Computed values

reaction Rh(cod)(Cp)* → Rh(cyclo[CH2CH2CHCHCH2CHCHCH])(Cp)* + H* on Rh(211) precovered with 11.2 H per nm², 1.78 nm² cell, cod: 1,5-cyclooctadiene by RPBE//rev-vdW-DF2 (remark: the barrier may be too high, as the path starts above the reactants' lowest state) => apparent activation energy relative to the gas-phase reactant 1.90 eV, ΔE_a,app (covered − clean), with gas-phase reference states 1.19 eV
SiH3N(CH3)2* → SiH2N(CH3)2* + H* on I-precovered, Si-terminated tetragonal MoSi2(112) (5.6 I/nm²), 1.24 nm² cell by RPBE//rev-vdW-DF2 (remark: the surface itself rearranges; the layer rearranges into a higher form than its reference, and a lower one may exist; the search may have missed a lower arrangement of the layer; any barrier to entering the layer is left out) => apparent activation energy relative to the gas-phase reactant 2.29 eV
(CH3)2NNH2* → CH3N(CH2)NH2* + H* on Ru(0001) precovered with 1.3 hfac nm⁻², 1.59 nm² cell, hfac: hexafluoroacetylacetonate by RPBE//rev-vdW-DF2 (remark: any barrier to entering the layer is left out) => apparent activation energy relative to the gas-phase reactant -0.25 eV
fragmentation of adsorbed TiF4 into adsorbed TiF3 and one fluorine adatom on the Si-terminated (111) face of C54 TiSi2 precovered with hydrogen at an areal density of 17.6 atoms/nm², 1.36 nm² cell by optB88-vdW//rev-vdW-DF2 (remark: the same calculation in rev-vdW-DF2 missed its lab check on clean surfaces' barriers; the layer has a lower arrangement that the search missed; the surface itself rearranges; the layer rearranges into a higher form than its reference, and a lower one may exist; the search may have missed a lower arrangement of the layer; may include a further rebuilding of the surface) => apparent activation energy relative to the gas-phase reactant 0.57 eV, ΔE_a,app (covered − clean), with gas-phase reference states 0.76 eV
reaction Cu(hfac)(cod)* → Cu(cod)* + hfac* on Al-terminated θ-CuAl2(001) precovered with 13.7 H per nm², 1.83 nm² cell, cod: 1,5-cyclooctadiene, hfac: hexafluoroacetylacetonate by r²SCAN+rVV10//rev-vdW-DF2 (remark: the same calculation in rev-vdW-DF2 missed its lab check on clean surfaces' barriers; the barrier may be too high, as the path starts above the reactants' lowest state; the saddle has no imaginary mode on a rigid slab; the surface itself rearranges; the layer rearranges into a higher form than its reference, and a lower one may exist; may include a further rebuilding of the surface; any barrier to entering the layer is left out) => apparent activation energy relative to the gas-phase reactant -2.74 eV
HI* → H* + I* on Si-terminated TaSi2(10-12) with 6.5 I/nm² preadsorbed, 1.53 nm² cell by rev-vdW-DF2 (remark: this method missed its lab check on clean surfaces' barriers; the barrier may be too high, as the path starts above the reactants' lowest state; the layer rearranges into a higher form than its reference, and a lower one may exist; the search may have missed a lower arrangement of the layer) => apparent activation energy relative to the gas-phase reactant 0.76 eV, ΔE_a,app (covered − clean), with gas-phase reference states 1.05 eV
fragmentation of SiH3N(C(CH3)(NCH(CH3)2))(CH(CH3)2) adsorbed on Cu(111) into the surface species SiH3 and N,N'-diisopropylacetamidinate, iPr-amd: N,N'-diisopropylacetamidinate by r²SCAN+rVV10//rev-vdW-DF2 (remark: the same calculation in rev-vdW-DF2 missed its lab check) => apparent activation energy relative to the gas-phase reactant -1.04 eV
reaction Ir(EtCp)(chd)* → Ir(EtCp)* + chd* on Ir(111) precovered with 5.6 CO per nm², 1.61 nm² cell, chd: 1,3-cyclohexadiene by RPBE//rev-vdW-DF2 (remark: the barrier may be too high, as the path starts above the reactants' lowest state; any barrier to entering the layer is left out; DFT didn't follow the whole path) => apparent activation energy relative to the gas-phase reactant 2.92 eV
the reaction AlH3(N(CH3)3)* → AlH3* + N(CH3)3* on Al-terminated RuAl(100) precovered with 22.3 Ru per nm², 1.07 nm² cell by r²SCAN+rVV10//rev-vdW-DF2 (remark: the same calculation in rev-vdW-DF2 missed its lab check on clean surfaces' barriers; the layer has a lower arrangement that the search missed; the program warned about an electronic state; the layer is metastable) => apparent activation energy relative to the gas-phase reactant -4.30 eV, ΔE_a,app (covered − clean), with gas-phase reference states -2.85 eV
elementary step Ni(CH2CHCH2)2* → Ni(CH2CHCH2)* + CH2CHCH2* over the Si termination of NiSi2(111) in the presence of preadsorbed iodine (5.2 atoms/nm²), 1.15 nm² cell by RPBE//rev-vdW-DF2 => apparent activation energy relative to the gas-phase reactant 0.67 eV, ΔE_a,app (covered − clean), with gas-phase reference states 2.11 eV
surface reaction CoH(PF3)4_ad → Co(PF3)4_ad + H_ad on Si-terminated CoSi2(111) in the presence of 6.1 coadsorbed Co per nm², 1.49 nm² cell by optB88-vdW//rev-vdW-DF2 (remark: the same calculation in rev-vdW-DF2 missed its lab check on clean surfaces' barriers; the barrier may be far too high, as the path may not begin at the reactant's lowest pose; the program warned about an electronic state; only an estimate, as no saddle converged) => apparent activation energy relative to the gas-phase reactant -0.79 eV
reaction cyclo[C(CH3)(SiI3)CHCHCHCH]* → (MeCp)* + SiI3* on Sc/Si-terminated ScSi(010) (axes c < a < b) by RPBE//rev-vdW-DF2 (remark: it probably has a faster way to split; only an estimate, as no saddle converged; a reactant or product has no intact minimum) => apparent activation energy relative to the gas-phase reactant -0.42 eV
the reaction Mo(CH2CHCH2)Cp(CO)2* → MoCp(CO)2* + CH2CHCH2* on Mo(110) precovered with 11.4 O per nm², 1.75 nm² cell by rev-vdW-DF2 (remark: this method missed its lab check on clean surfaces' barriers; the layer has a lower arrangement that the search missed; the layer rearranges into a higher form than its reference, and a lower one may exist) => apparent activation energy relative to the gas-phase reactant -1.26 eV
reaction Hf(N(CH3)2)3(Cp)* → Hf(CH3NCH2)(N(CH3)2)2(Cp)* + H* on Si-terminated HfSi(210) (axes b < c < a) by RPBE//rev-vdW-DF2 (remark: DFT didn't follow the whole path) => apparent activation energy relative to the gas-phase reactant 2.00 eV
reaction Ni(CH2CHCH2)2* → Ni(CH2CHCH2)(CH2CCH2)* + H* on Ni-terminated δ-Ni2Si(100) (axes b < a < c) precovered with 2.9 CH2CHCH2 per nm², 1.05 nm² cell by RPBE//rev-vdW-DF2 (remark: the layer rearranges into a higher form than its reference, and a lower one may exist) => apparent activation energy relative to the gas-phase reactant 2.63 eV
reaction Ti(CH3)Cl3* → Ti(CH2)Cl3* + H* on Al-terminated γ-TiAl(110) precovered with 6.6 C2H5 per nm², 1.37 nm² cell by optB88-vdW//rev-vdW-DF2 (remark: the same calculation in rev-vdW-DF2 missed its lab check on clean surfaces' barriers; the surface itself rearranges; the layer rearranges into a higher form than its reference, and a lower one may exist; may include a further rebuilding of the surface) => apparent activation energy relative to the gas-phase reactant 2.22 eV